## monoclinic intermetallic Au3Ag4 (100) (space group C2/m), 12.3 Å slab
DFT (PBEsol) results
remark: doubtful
electronic density of states near the Fermi level (within about 0.2 eV): 0.253 states/eV per atom

## orthorhombic palladium fluoride (PdF4) (space group Cmce), sheet, 3-layer
rVV10 results
electronic density of states near the Fermi level (within about 0.2 eV): 0.724 states/eV per atom

## tetragonal intermetallic AgCu3 (110) (space group P4/mmm), 9.5 Å slab
DFT-LDA results
electronic density of states near the Fermi level (within about 0.2 eV): 0.243 states/eV per atom

## CaAu2Zn5 (space group Immm), (010) surface, 11.1 Å film
r2SCAN meta-GGA results
electronic density of states near the Fermi level (within about 0.2 eV): 0.375 states/eV per atom

## tetragonal VSiTe (space group P4/nmm), sheet, 3-layer
rMS-RPBEl results
electronic density of states near the Fermi level (within about 0.2 eV): 0.592 states/eV per atom

## Li2PtAl (space group F-43m), (110) surface, 8.5 Å film
DFT (PBEsol) results
electronic density of states near the Fermi level (within about 0.2 eV): 0.352 states/eV per atom

## trigonal intermetallic Y2ZrRh3 (10-10) (space group P-3m1), 4.1 Å slab
r2SCAN meta-GGA results
electronic density of states near the Fermi level (within about 0.2 eV): 0.960 states/eV per atom

## intermetallic TiCoNiCu, (110) film, thickness ≈ 8 Å, Ag substituted for the outermost Cu
DFT (PBEsol) results
electronic density of states near the Fermi level (within about 0.2 eV): 0.817 states/eV per atom
degree of spin polarisation around E_F: -21.58 %
largest atomic spin magnetic moment: 0.455 μ_B